First-principles data

Task: estimate the hybrid DFT (HSE06) result for substitutional Pt on the Ge site in α-germanium(II) telluride (remark: this charge state isn't settled).
Answer: shortest Pt–Te bond length, q = 0 2.68 Å, Pt off-site displacement, q = 0 0.20 Å, shortest Pt–Te bond length, q = -2 2.63 Å and Pt off-site displacement, q = -2 1.97 Å